First-principles data

Formula & System & Theory & Remark & Result \\
\hline
Si0.5Ge0.5(100)-(2×1) with its dimer atoms each bearing one Cl & etch step (*Si)SiCl3 + Cl(g) → *Si• + SiCl4(g) (Cl• breaking the last Si-Si back bond; once the site has reacted with 2 Cl2), cell area 1.22 nm² & transition-state theory on r²SCAN+rVV10 & this method missed its lab check on barriers; includes the strain of a crowded layer; one random arrangement of the alloy; semilocal DFT tends to lower or remove radicals' barriers; without the halogen atom's spin-orbit coupling & log10 of the rate of crossing the barrier in s⁻¹ (from the gas at 1 Torr, per free site, 25 °C) 2.8; log10 of the rate of crossing the barrier in s⁻¹ (from the gas at 1 Torr, per free site, 250 °C) 3.4; log10 of the rate of crossing the barrier in s⁻¹ (from the gas at 1 Torr, per free site, 600 °C) 3.8 \\
otherwise H-terminated Si(001)-(2×1) & reaction B(CH3)3(g) → B(CH3)2* + CH3* (dissociative adsorption) at the two atoms of one dimer (bare Si and bare Si), simulation cell of area 2.36 nm² & transition-state theory on RPBE//r²SCAN+rVV10 & r2SCAN+rVV10 missed its lab check on barriers & log10 of the rate of crossing the barrier in s⁻¹ (from the gas at 1 Torr, per free site, 400 °C) -4.0; log10 of the rate of crossing the barrier in s⁻¹ (from the gas at 1 Torr, per free site, 600 °C) -3.1; log10 of the rate of crossing the barrier in s⁻¹ (from the gas at 1 Torr, per free site, 800 °C) -2.4; log10 of the rate of crossing the barrier in s⁻¹ (from the gas at 1 Torr, per free site, 1000 °C) -2.0 \\
α-cristobalite SiO2(101) with 4.9 single silanols per nm² & reaction O-SiH3* + O3 → O-SiH2(OOOH)* (oxidant's insertion; following O-H* + SiH3(NiPr2) → O-SiH3* + HNiPr2; the grafted Si is bonded to one O of the surface), 1.63 nm² cell & transition-state theory on r²SCAN+rVV10 & not checked against measurements; one determinant describes ozone poorly & log10 of the rate of crossing the barrier in s⁻¹ (from the gas at 1 Torr, per free site, 100 °C) 2.9; log10 of the rate of crossing the barrier in s⁻¹ (from the gas at 1 Torr, per free site, 200 °C) 2.8; log10 of the rate of crossing the barrier in s⁻¹ (from the gas at 1 Torr, per free site, 300 °C) 2.8; log10 of the rate of crossing the barrier in s⁻¹ (from the gas at 1 Torr, per free site, 400 °C) 2.8; log10 of the rate constant of crossing the barrier in s⁻¹ (from the adsorbed state, 100 °C) 9.3; log10 of the rate constant of crossing the barrier in s⁻¹ (from the adsorbed state, 200 °C) 9.8 \\
Ge(110), with one H on each top Ge atom & etch step (*Ge)(*GeH)2GeH + H2O(g) → (*Ge)(*GeH)GeH(OH) + *GeH2 (H2O breaking the Ge-Ge chain bond), 1.36 nm² cell & transition-state theory on HSE06-D3(BJ)//r²SCAN+rVV10 with a ωB97M-V cluster correction & r2SCAN+rVV10 missed its lab check on barriers & log10 of the rate of crossing the barrier in s⁻¹ (from the gas at 1 Torr, per free site, 25 °C) -27.9; log10 of the rate of crossing the barrier in s⁻¹ (from the gas at 1 Torr, per free site, 250 °C) -14.9; log10 of the rate of crossing the barrier in s⁻¹ (from the gas at 1 Torr, per free site, 600 °C) -7.8; log10 of the rate constant of crossing the barrier in s⁻¹ (from the adsorbed state, 25 °C) -21.4 \\